Computed values

## NpRb3Te6U2 (C2/m)
r2SCAN+rVV10 results
dNN(Np–Te): 3.18 angstrom
dNN(U–Te): 3.19 angstrom
dNN(Rb–Te): 3.63 angstrom